fluorinated ZnO(10-10) (wurtzite) with F at 11.9 per nm², O atom (bonded to Ru; one of 3 alike) of intact adsorbed RuO4, coverage 0.75 × 10¹⁴ cm⁻²; r²SCAN ΔSCF on r²SCAN+rVV10 geometries (remark: its lab check passed, but had no case like this; the surface is metastable, as it has a lower form); O 1s initial-state shift vs. the substrate line 1.95 eV
(0001)-oriented hexagonal La2O3 with a hydroxylated surface carrying 10.0 OH sites per nm², surface O atom (bonded to H and La, and to Al of the adsorbate; 0.2 Å above the adsorbate-free surface's top heavy atom) beside the adsorbed product of the step O-H* + O-AlMe2* → (O)2AlMe* + CH4 (earlier: AlMe3 monomer binds at O-H and loses Me as CH4), coverage 0.83 × 10¹⁴ cm⁻²; r²SCAN ΔSCF on r²SCAN+rVV10 geometries (remark: its lab check passed, but had no case like this; one of several forms of this termination; the surface is metastable, as it has a lower form; the substrate's O line converged slowly; the product may have lower forms); O 1s initial-state shift vs. the substrate line 1.59 eV
(001) facet of monoclinic-phase HfO2, fluorinated to 7.6 bridging F per nm², O atom (bonded to C) of intact adsorbed CO2, coverage 0.95 × 10¹⁴ cm⁻²; r²SCAN ΔSCF on r²SCAN+rVV10 geometries (remark: not checked against measurements; one of several forms of this termination; the surface is metastable, as it has a lower form); ΔBE_initial(O 1s) vs. O bonded to C in CO2(g) 1.12 eV